| formula | space group | system | theory | remark | result |
|---|---|---|---|---|---|
| PbSiGe2 | P3m1 | - | DFT (PBEsol) | - | density of electronic states g(E) within roughly 0.2 eV on either side of the Fermi level 0.158 states/eV per atom |
| 1T-tantalum(IV) sulfide | - | - | PBE+D3(BJ) | - | density of electronic states g(E) within roughly 0.2 eV on either side of the Fermi level 0.474 states/eV per atom; mean Fermi speed 5.484 10⁵ m/s; Hill shear modulus 40.10 GPa; VRH-averaged elastic modulus E 95.33 GPa; elastic stiffness constant C11 182.3 GPa; elastic stiffness constant C12 30.05 GPa |
| gamma-Nb4N3 | I4/mmm | -0.75% biaxial strain in the (110) plane | DFT (PBE) | - | density of electronic states g(E) within roughly 0.2 eV on either side of the Fermi level 0.403 states/eV per atom; E_strain 2.389 meV atom⁻¹; mean in-plane stress (negative in compression) -4.028 GPa |
| Ti4In2CO | P-3m1 | (0001) biaxial strain, ε = -0.5% | DFT (LDA) | - | density of electronic states g(E) within roughly 0.2 eV on either side of the Fermi level 0.532 states/eV per atom |
| hexagonal Sb2Te | P-3m1 | +1% biaxial strain in the (0001) plane, other dimensions held | r2SCAN+rVV10 | doubtful | density of electronic states g(E) within roughly 0.2 eV on either side of the Fermi level 0.080 states/eV per atom |
| PtAgCu4 | Pm | (001) biaxial strain, ε = +0.5% | DFT (PBE) | - | density of electronic states g(E) within roughly 0.2 eV on either side of the Fermi level 0.289 states/eV per atom |
| WGe2 | I4/mmm | +4.5% shear strain between [100] and [001] | DFT (PBEsol) | - | density of electronic states g(E) within roughly 0.2 eV on either side of the Fermi level 0.280 states/eV per atom; mean Fermi speed 4.832 10⁵ m/s; E_strain 14.35 meV atom⁻¹; τ_shear 6.952 GPa |
| Cu3Au-type TiPt3 | - | (110) plane strained biaxially by +1%, remaining dimensions unchanged | DFT (PBE) | doubtful: the k-mesh, or the interpolation on it, may be too coarse | density of electronic states g(E) within roughly 0.2 eV on either side of the Fermi level 0.333 states/eV per atom |
| ZrVC2 | R-3m | in the ZrTaC2 lattice | MS2 | - | density of electronic states g(E) within roughly 0.2 eV on either side of the Fermi level 0.484 states/eV per atom; mean Fermi speed 3.836 10⁵ m/s |
| SnGeSe4 | P-3m1 | - | DFT (LDA) | - | density of electronic states g(E) within roughly 0.2 eV on either side of the Fermi level 0.192 states/eV per atom |
| YMg3Si2 | P6/mmm | at 0.5 GPa | DFT (r2SCAN) | - | density of electronic states g(E) within roughly 0.2 eV on either side of the Fermi level 0.423 states/eV per atom |
| rock salt tin antimonide | Fm-3m | -1% uniaxial strain parallel to [001] | WC | - | density of electronic states g(E) within roughly 0.2 eV on either side of the Fermi level 0.462 states/eV per atom; mean Fermi speed 13.30 10⁵ m/s |
| TiNbCu6 | Pmm2 | - | rSCAN | - | density of electronic states g(E) within roughly 0.2 eV on either side of the Fermi level 0.484 states/eV per atom |
| TlBiW2O6 | Pmm2 | - | DFT (LDA) | - | density of electronic states g(E) within roughly 0.2 eV on either side of the Fermi level 0.325 states/eV per atom |
| ZnRh | Pm-3m | - | DFT (r2SCAN) | - | density of electronic states g(E) within roughly 0.2 eV on either side of the Fermi level 0.601 states/eV per atom; mean Fermi speed 5.878 10⁵ m/s; Hill shear modulus 77.36 GPa; VRH-averaged elastic modulus E 204.0 GPa; elastic stiffness constant C11 252.0 GPa; elastic stiffness constant C12 155.1 GPa |
| Hf4Ta3 | Imm2 | - | DFT (PBE) | - | density of electronic states g(E) within roughly 0.2 eV on either side of the Fermi level 1.415 states/eV per atom |